| Formula | System | Theory | Remark | Result |
|---|---|---|---|---|
| atomic F adsorbate on the TiSi (210) facet terminated by both Si and Ti | axes b < c < a, 1.0 F atoms/nm², most stable site | rev-vdW-DF2 | - | largest displacement of a host atom 0.39 Å; strain energy of the host lattice 0.40 eV |
| transition state for diffusion of O into the Si-terminated C49-TiSi2(021) surface | axes a < c < b, the most weakly bound atom of an adsorbed layer of 9.8 O atoms/nm² (8 per cell), with the others left on the surface, between its most stable site up to 2.37 Å deep and that 2.37 to 4.73 Å deep | rev-vdW-DF2 | the real surface would probably be partly covered by its own adatoms; the layer reconstructs the surface, and other reconstructions may be lower; a whole plane shifted sideways, so it may depend on the slab's size | largest displacement of a host atom (in the cell, from all its O atoms together) 1.02 Å; strain energy of the host lattice (in the cell, from all its O atoms together) 5.18 eV |